formula & case & theory & remark & result \\
\hline
XeF2/Ru(0001), clean surface & coverage 0.99 per nm², reacted: split into Xe (on Ru) and 2 × F (on Ru), 2 Xe-F bonds opened & vdW-DF2 & - & shortest interfacial F-Ru bond, adsorbate F to substrate Ru 2.29 Å \\
HF/RuO2(110), clean surface & coverage 0.85 per nm², reacted: split into F (on Ru) and H (on O), 1 F-H bond opened & r2SCAN+rVV10 & the slab's magnetism is unchecked; the slab's magnetism is probably much exaggerated & shortest interfacial F-Ru bond, adsorbate F to substrate Ru 1.91 Å; shortest interfacial H-O bond, adsorbate H to substrate O 0.97 Å; closest H···F hydrogen-bonding contact, surface O-H as donor 2.05 Å \\
HF adsorbed on bare RuAl(110) & coverage 1.00 per nm², intact & r2SCAN+rVV10 & at best metastable, as a reacted form is lower in r2SCAN+rVV10 & shortest interfacial F-Ru bond, adsorbate F to substrate Ru 2.54 Å; largest F-H bond length change, adsorbed minus free molecule 0.027 Å \\